DFT results

Task: estimate the HSE06 on r2SCAN geometries result for an In atom (neighbours O at 2.10, 2.11, 2.14, 2.19, 2.24 and 2.34 Å; nearest metal Ga at 2.94 Å; 8.13 Å from the defect) at an O vacancy holding one H (charge 0; as H on metal; the missing O was bonded to 2 Ga and 2 Zn; nearest metals Zn at 1.7 Å, Zn at 2.0 Å, Ga at 2.2 Å, Ga at 2.4 Å and Zn at 3.4 Å) in amorphous InGaZnO4 (remark: a learned potential made the glass; this form is never the stable one in HSE06).
Answer: s-channel spin population in the atom's projector augmented-wave sphere 0.002 electrons, spin-up minus spin-down p occupancy of the atom's PAW sphere 0.001 electrons and d spin density integrated over the atom's PAW sphere 0.001 electrons

Task: estimate the r²SCAN result for a Ga atom (neighbours O at 1.84, 1.84, 1.85 and 1.95 Å; H at 1.96 Å; nearest metal Zn at 2.84 Å; 1.96 Å from the defect) at an O vacancy with one H 2.5 Å away (charge 0; as H on metal; the missing O was bonded to 1 Ga and 2 Zn; the metals nearest to the vacant site are Ga at 1.6 Å, Zn at 1.7 Å, Zn at 2.3 Å, Ga at 3.2 Å and Ga at 3.4 Å) in amorphous Ga-Zn oxide (Ga:Zn = 1:1) (remark: a learned potential made the glass; this form is never the stable one in HSE06).
Answer: s-channel spin population in the atom's projector augmented-wave sphere -0.001 electrons, spin-up minus spin-down p occupancy of the atom's PAW sphere 0.001 electrons and d spin density integrated over the atom's PAW sphere 0.003 electrons

Q: What does HSE06 on r2SCAN geometries give for an O atom (neighbours Ga at 1.84 Å (which has 3 O), Ga at 1.88 Å (4 O), Zn at 2.05 Å (4 O); 2.51 Å from the defect) at an O vacancy (charge +1; the missing O was bonded to 1 Ga and 3 Zn; nearest metals Ga at 1.7 Å, Zn at 2.0 Å, Zn at 2.6 Å, Zn at 2.8 Å and Ga at 3.2 Å) in amorphous Ga-Zn-O with Ga:Zn = 1:5 (remark: a learned potential made the glass; this form is never the stable one in HSE06)?
A: The s-channel spin population in the atom's projector augmented-wave sphere is 0.005 electrons and the spin-up minus spin-down p occupancy of the atom's PAW sphere is 0.084 electrons.

Task: estimate the LAK on r2SCAN geometries result for a Ga atom (neighbours O at 1.81, 1.83, 1.90 and 1.99 Å; nearest metal Zn at 2.73 Å; 4.68 Å from the defect) at an O vacancy (charge +1; the missing O was bonded to 2 Ga and 1 Zn; nearest metals Ga at 1.8 Å, Zn at 1.9 Å, Ga at 2.2 Å, Ga at 2.7 Å and Zn at 3.3 Å) in amorphous Ga-Zn-O with Ga:Zn = 2:1 (remark: a learned potential made the glass; this form is never the stable one in HSE06).
Answer: s-channel spin population in the atom's projector augmented-wave sphere 0.003 electrons, spin-up minus spin-down p occupancy of the atom's PAW sphere 0.003 electrons and d spin density integrated over the atom's PAW sphere 0.001 electrons

Q: What does HSE06 on r2SCAN geometries give for an O atom (neighbours Ga at 1.82 Å (which has 4 O), Ga at 1.83 Å (3 O), In at 2.22 Å (6 O); 4.03 Å from the defect) at an O vacancy holding one H (charge 0; as H on metal; the missing O was bonded to 3 In; nearest metals In at 2.0 Å, In at 2.1 Å, Ga at 2.4 Å, In at 2.6 Å and Ga at 3.1 Å) in In-Ga-Zn oxide (amorphous, 2:3:1 metal atomic ratio) (remark: a learned potential made the glass; it may ionize in a larger cell; this form is never the stable one in HSE06)?
A: The s-channel spin population in the atom's projector augmented-wave sphere is 0.006 electrons and the spin-up minus spin-down p occupancy of the atom's PAW sphere is 0.060 electrons.

Q: What does r²SCAN give for an O atom (neighbours Ga at 1.84 Å (which has 4 O), Ga at 1.86 Å (3 O), Zn at 2.00 Å (4 O); 2.42 Å from the defect) at an O vacancy holding one H (charge 0; as H on metal; the missing O was bonded to 2 Ga and 1 Zn; nearest metals Ga at 1.8 Å, Zn at 2.0 Å, Ga at 2.2 Å, Ga at 2.6 Å and Ga at 2.8 Å) in amorphous Ga-Zn-O with Ga:Zn = 5:1 (remark: a learned potential made the glass; it may ionize in a larger cell; this form is never the stable one in HSE06)?
A: The s-channel spin population in the atom's projector augmented-wave sphere is 0.005 electrons and the spin-up minus spin-down p occupancy of the atom's PAW sphere is 0.045 electrons.

Q: What does r²SCAN give for a Ga atom (neighbours O at 1.86, 1.90, 1.92, 1.97 and 1.99 Å; nearest metal Ga at 2.95 Å; 3.68 Å from the defect) at an O vacancy holding one H (charge 0; as H on metal; the missing O was bonded to 3 Ga; nearest metals Ga at 1.9 Å, Ga at 2.2 Å, Ga at 2.3 Å, Ga at 3.0 Å and Ga at 3.5 Å) in amorphous Ga₂O₃ (a-Ga₂O₃) (remark: a learned potential made the glass; this form is never the stable one in HSE06)?
A: The s-channel spin population in the atom's projector augmented-wave sphere is 0.002 electrons, the spin-up minus spin-down p occupancy of the atom's PAW sphere is 0.002 electrons and the d spin density integrated over the atom's PAW sphere is 0.001 electrons.

Q: What does r²SCAN give for an In atom (neighbours O at 2.10, 2.12, 2.15, 2.18 and 2.23 Å; nearest metal In at 3.04 Å; 2.2 Å from the defect) at an O vacancy with one H 3.6 Å away (charge 0; as H on metal; the missing O was bonded to 4 In; the metals nearest to the vacant site are In at 2.0 Å, In at 2.2 Å, In at 2.4 Å, In at 2.5 Å and In at 3.5 Å) in amorphous In-Zn oxide (In:Zn = 5:1) (remark: a learned potential made the glass; it may ionize in a larger cell; this form is never the stable one in HSE06)?
A: The s-channel spin population in the atom's projector augmented-wave sphere is 0.026 electrons, the spin-up minus spin-down p occupancy of the atom's PAW sphere is 0.026 electrons and the d spin density integrated over the atom's PAW sphere is 0.009 electrons.

Q: What does r²SCAN give for a Zn atom (neighbours O at 1.95, 1.97 and 1.97 Å; nearest metal Zn at 2.72 Å; 2.11 Å from the defect) at an O vacancy (charge +1; the missing O was bonded to 4 Zn; nearest metals Zn at 1.8 Å, Zn at 2.1 Å, Zn at 3.1 Å, Zn at 3.2 Å and In at 3.4 Å) in In-Ga-Zn oxide (amorphous, 1:1:4 metal atomic ratio) (remark: a learned potential made the glass; it may ionize in a larger cell; this form is never the stable one in HSE06)?
A: The s-channel spin population in the atom's projector augmented-wave sphere is 0.054 electrons, the spin-up minus spin-down p occupancy of the atom's PAW sphere is 0.049 electrons and the d spin density integrated over the atom's PAW sphere is 0.003 electrons.

Q: What does HSE06 on r2SCAN geometries give for a Ga atom (neighbours O at 1.80, 1.82 and 1.84 Å; nearest metal Zn at 2.66 Å; 2.26 Å from the defect) at an O vacancy holding one H (charge 0; as H on metal; the missing O was bonded to 2 Ga and 1 Zn; nearest metals Ga at 1.7 Å, Zn at 2.0 Å, Ga at 2.3 Å, Zn at 3.2 Å and Ga at 3.3 Å) in In-Ga-Zn oxide (amorphous, 1:3:6 metal atomic ratio) (remark: a learned potential made the glass; this form is never the stable one in HSE06)?
A: The s-channel spin population in the atom's projector augmented-wave sphere is 0.038 electrons, the spin-up minus spin-down p occupancy of the atom's PAW sphere is 0.078 electrons and the d spin density integrated over the atom's PAW sphere is 0.022 electrons.

Task: estimate the r²SCAN result for an O atom (neighbours Zn at 1.99 Å (which has 4 O), Zn at 2.01 Å (3 O), Zn at 2.02 Å (4 O), In at 2.19 Å (5 O); 2.57 Å from the defect) at an O vacancy with one H 3.3 Å away (charge 0; as H on metal; the missing O was bonded to 4 Zn; the metals nearest to the vacant site are In at 1.8 Å, Zn at 2.0 Å, Zn at 2.1 Å, In at 2.5 Å and Zn at 3.4 Å) in amorphous In-Zn-O with In:Zn = 1:5 (remark: a learned potential made the glass; it may ionize in a larger cell; this form is never the stable one in HSE06).
Answer: s-channel spin population in the atom's projector augmented-wave sphere 0.008 electrons and spin-up minus spin-down p occupancy of the atom's PAW sphere 0.054 electrons

Task: estimate the HSE06 on r2SCAN geometries result for an O atom (neighbours Ga at 1.85 Å (which has 4 O), In at 2.13 Å (3 O), In at 2.14 Å (5 O); 3.47 Å from the defect) at an O vacancy holding one H (charge 0; as H on metal; the missing O was bonded to 2 In and 1 Ga; nearest metals Ga at 1.8 Å, In at 2.4 Å, In at 2.5 Å, Ga at 3.1 Å and Zn at 3.2 Å) in amorphous In-Ga-Zn oxide (In:Ga:Zn = 3:1:2) (remark: a learned potential made the glass; it may ionize in a larger cell; this form is never the stable one in HSE06).
Answer: s-channel spin population in the atom's projector augmented-wave sphere 0.012 electrons and spin-up minus spin-down p occupancy of the atom's PAW sphere 0.047 electrons

Q: What does LAK on r2SCAN geometries give for an H atom (neighbours In at 1.83 Å (which has 4 O), In at 2.13 Å (5 O); nearest O at 2.83 and 2.86 Å) at an O vacancy holding one H (charge 0; as H on metal; the missing O was bonded to 3 In; nearest metals In at 2.0 Å, In at 2.3 Å, Zn at 2.8 Å, In at 2.8 Å and Zn at 3.2 Å) in amorphous In-Zn-O with In:Zn = 1:1 (remark: a learned potential made the glass; it may ionize in a larger cell; this form is never the stable one in HSE06)?
A: The s-channel spin population in the atom's projector augmented-wave sphere is 0.008 electrons.

Task: estimate the r²SCAN result for an In atom (neighbours O at 2.09, 2.14, 2.21 and 2.23 Å; H at 2.14 Å; nearest metal In at 3.17 Å; 1.76 Å from the defect) at an O vacancy with one H 3.1 Å away (charge 0; as H on metal; the missing O was bonded to 3 In and 1 Zn; the metals nearest to the vacant site are In at 1.8 Å, In at 2.2 Å, In at 2.2 Å, In at 3.4 Å and In at 3.5 Å) in amorphous In-Zn-O with In:Zn = 2:1 (remark: a learned potential made the glass; the structure isn't a minimum in HSE06; this form is never the stable one in HSE06).
Answer: s-channel spin population in the atom's projector augmented-wave sphere 0.041 electrons, spin-up minus spin-down p occupancy of the atom's PAW sphere 0.041 electrons and d spin density integrated over the atom's PAW sphere 0.012 electrons

Task: estimate the LAK on r2SCAN geometries result for an In atom (neighbours O at 2.05, 2.11, 2.13, 2.25 and 2.26 Å; nearest metal Ga at 3.01 Å; 5.11 Å from the defect) at an O vacancy with one H 3.7 Å away (charge 0; as H on metal; the missing O was bonded to 3 Ga; the metals nearest to the vacant site are Ga at 1.8 Å, Ga at 1.9 Å, In at 2.7 Å, Ga at 2.9 Å and Ga at 3.8 Å) in amorphous In-Ga-O with In:Ga = 1:2 (remark: a learned potential made the glass; this form is never the stable one in HSE06).
Answer: s-channel spin population in the atom's projector augmented-wave sphere 0.002 electrons, spin-up minus spin-down p occupancy of the atom's PAW sphere 0.001 electrons and d spin density integrated over the atom's PAW sphere 0.000 electrons

Task: estimate the HSE06 on r2SCAN geometries result for an In atom (neighbours O at 2.07, 2.13, 2.15, 2.21, 2.27 and 2.43 Å; nearest metal Ga at 2.94 Å; 4.46 Å from the defect) at an O vacancy with one H 3.4 Å away (charge 0; as H on metal; the missing O was bonded to 2 In and 1 Ga; the metals nearest to the vacant site are In at 2.0 Å, In at 2.1 Å, In at 3.4 Å, In at 3.5 Å and In at 3.7 Å) in amorphous In-Ga-O with In:Ga = 3:1 (remark: a learned potential made the glass; this form is never the stable one in HSE06).
Answer: s-channel spin population in the atom's projector augmented-wave sphere 0.001 electrons, spin-up minus spin-down p occupancy of the atom's PAW sphere 0.000 electrons and d spin density integrated over the atom's PAW sphere 0.001 electrons